Tl3CmS3 (P21/m)
functional: r²SCAN+rVV10 shifted to the HSE06 gap
refractive index at 589 nm at 41° to the c axis: 3.13
refractive index for 589 nm light polarised parallel to the b-axis: 3.15
index of refraction at 48° to the a-axis for a wavelength of 589 nm: 3.28

RbErTe4 (No. 125)
functional: r²SCAN+rVV10 shifted to the HSE06 gap
n_⊥c (λ = 589 nm): 4.86
index of refraction for c-polarized light (589 nm): 2.58

Na2CaMnCl6 (No. 146)
functional: r²SCAN+U+rVV10 shifted to the HSE06 gap
n_⊥c (λ = 589 nm): 1.71
index of refraction for c-polarized light (589 nm): 1.70

Cs2CeI4Cl2 (No. 12)
functional: r²SCAN+rVV10 shifted to the HSE06 gap
index of refraction at 46° to the a-axis for a wavelength of 589 nm: 2.03
refractive index at 589 nm at 38° to the c axis: 2.43
refractive index for 589 nm light polarised parallel to the b-axis: 2.59

Cs3Ta2AsS11 (No. 14)
functional: r²SCAN+rVV10 shifted to the HSE06 gap
refractive index for 589 nm light polarised parallel to the b-axis: 2.34
refractive index at 589 nm at 21° to the c axis: 2.41
index of refraction at 48° to the a-axis for a wavelength of 589 nm: 2.63

C2H5N3OS (No. 14)
functional: r²SCAN+rVV10 shifted to the HSE06 gap
refractive index at 589 nm at 12° to the c axis: 1.72
refractive index for 589 nm light polarised parallel to the b-axis: 1.79
index of refraction at 20° to the a-axis for a wavelength of 589 nm: 1.87

FrRh(SO4)2 (P-1)
functional: r²SCAN shifted to the HSE06 gap
refractive index at 589 nm at 17° to the c axis: 1.78
refractive index n at 34° from [010] (λ = 589 nm): 1.82
index of refraction at 55° to the a-axis for a wavelength of 589 nm: 1.88

CsNaPH (No. 156)
functional: r²SCAN+rVV10 shifted to the HSE06 gap
n_⊥c (λ = 589 nm): 2.43
index of refraction for c-polarized light (589 nm): 2.20

BiSe2 (No. 12)
functional: r²SCAN+rVV10 shifted to the HSE06 gap
index of refraction at 46° to the a-axis for a wavelength of 589 nm: 3.71
refractive index for 589 nm light polarised parallel to the b-axis: 4.19
refractive index at 589 nm at 28° to the c axis: 4.56

LiTlPbCl6 (No. 163)
functional: r²SCAN+rVV10 shifted to the HSE06 gap
n_⊥c (λ = 589 nm): 2.12
index of refraction for c-polarized light (589 nm): 2.11

Cs3KRe2O8 (No. 12)
functional: r²SCAN shifted to the HSE06 gap
index of refraction at 41° to the a-axis for a wavelength of 589 nm: 1.80
refractive index for 589 nm light polarised parallel to the b-axis: 1.84
refractive index at 589 nm at 38° to the c axis: 1.92

CsRbPdF4 (No. 47)
functional: r²SCAN shifted to the HSE06 gap
refractive index along the a axis at 589 nm: 1.52
refractive index for 589 nm light polarised parallel to the b-axis: 1.54
index of refraction for c-polarized light (589 nm): 1.54

Pb2US4I (No. 12)
functional: r²SCAN+rVV10 shifted to the HSE06 gap
refractive index at 589 nm at 19° to the c axis: 2.81
refractive index for 589 nm light polarised parallel to the b-axis: 3.27
index of refraction at 45° to the a-axis for a wavelength of 589 nm: 3.39

Na2MnIr2S6 (No. 12)
functional: r²SCAN shifted to the HSE06 gap
refractive index at 589 nm for light polarized nearly perpendicular to the ab plane: 2.60
refractive index for 589 nm light polarised parallel to the b-axis: 3.84
index of refraction at 6° to the a-axis for a wavelength of 589 nm: 3.84

EuAl2As2O7 (No. 155)
functional: r²SCAN shifted to the HSE06 gap
n_⊥c (λ = 589 nm): 1.79
index of refraction for c-polarized light (589 nm): 1.73

BaVO3 (No. 8)
functional: r²SCAN+U shifted to the HSE06 gap
refractive index at 589 nm at 13° to the c axis: 1.50
index of refraction at 12° to the a-axis for a wavelength of 589 nm: 1.99
refractive index for 589 nm light polarised parallel to the b-axis: 2.08

PSF3 (No. 14)
functional: r²SCAN+rVV10 shifted to the HSE06 gap
refractive index at 589 nm at 22° to the c axis: 1.51
index of refraction at 56° to the a-axis for a wavelength of 589 nm: 1.57
refractive index for 589 nm light polarised parallel to the b-axis: 1.71

Ra2SbI (No. 166)
functional: r²SCAN+rVV10 shifted to the HSE06 gap
n_⊥c (λ = 589 nm): 2.92
index of refraction for c-polarized light (589 nm): 2.77

LiIn2GaI4 (No. 10)
functional: r²SCAN+rVV10 shifted to the HSE06 gap
index of refraction at 6° to the a-axis for a wavelength of 589 nm: 2.94
refractive index for 589 nm light polarised parallel to the b-axis: 2.95
refractive index at 589 nm for light polarized nearly perpendicular to the ab plane: 3.13

K2HfSb2O6 (No. 164)
functional: r²SCAN+rVV10 shifted to the HSE06 gap
n_⊥c (λ = 589 nm): 1.96
index of refraction for c-polarized light (589 nm): 1.87

GeP2Se6 (No. 146)
functional: r²SCAN+rVV10 shifted to the HSE06 gap
n_⊥c (λ = 589 nm): 3.35
index of refraction for c-polarized light (589 nm): 3.06

C16H14Br2N2 (No. 14)
functional: r²SCAN+rVV10 shifted to the HSE06 gap
refractive index for 589 nm light polarised parallel to the b-axis: 1.64
refractive index at 589 nm at 45° to the c axis: 1.83
index of refraction at 38° to the a-axis for a wavelength of 589 nm: 2.27

C10H10N4O6 (No. 43)
functional: r²SCAN+rVV10 shifted to the HSE06 gap
refractive index along the a axis at 589 nm: 1.98
refractive index for 589 nm light polarised parallel to the b-axis: 1.87
index of refraction for c-polarized light (589 nm): 1.53

LaBi2O4Cl (No. 123)
functional: r²SCAN shifted to the HSE06 gap
n_⊥c (λ = 589 nm): 2.36
index of refraction for c-polarized light (589 nm): 2.23

Na3Sr2RuO6 (C2/m)
functional: r²SCAN shifted to the HSE06 gap
refractive index at 589 nm for light polarized nearly perpendicular to the ab plane: 2.04
index of refraction at 8° to the a-axis for a wavelength of 589 nm: 2.09
refractive index for 589 nm light polarised parallel to the b-axis: 2.10

MgMn2SnO6 (No. 146)
functional: r²SCAN+U shifted to the HSE06 gap
n_⊥c (λ = 589 nm): 3.28
index of refraction for c-polarized light (589 nm): 3.97

Sr3AsN (No. 12)
functional: r²SCAN+rVV10 shifted to the HSE06 gap
index of refraction at 39° to the a-axis for a wavelength of 589 nm: 3.03
refractive index for 589 nm light polarised parallel to the b-axis: 3.21
refractive index at 589 nm at 31° to the c axis: 3.57

RbKAu4As2 (No. 82)
functional: r²SCAN+rVV10 shifted to the HSE06 gap
n_⊥c (λ = 589 nm): 3.22
index of refraction for c-polarized light (589 nm): 6.06

double perovskite Ca2ScNbO6
functional: r²SCAN shifted to the HSE06 gap
refractive index at 589 nm at 59° to the c axis: 2.10
index of refraction at 24° to the a-axis for a wavelength of 589 nm: 2.12
refractive index for 589 nm light polarised parallel to the b-axis: 2.12

KSrMnCl5 (No. 15)
functional: r²SCAN+U+rVV10 shifted to the HSE06 gap
refractive index nearly perpendicular to (100) at a wavelength of 589 nm: 1.62
refractive index at 589 nm at 4° to the c axis: 1.63
refractive index for 589 nm light polarised parallel to the b-axis: 1.63

ScI3 (No. 148)
functional: r²SCAN shifted to the HSE06 gap with spin–orbit coupling
n_⊥c (λ = 589 nm): 2.45
index of refraction for c-polarized light (589 nm): 2.35

Cd2ZnPuO6 (R3)
functional: r²SCAN shifted to the HSE06 gap
n_⊥c (λ = 589 nm): 2.40
index of refraction for c-polarized light (589 nm): 2.31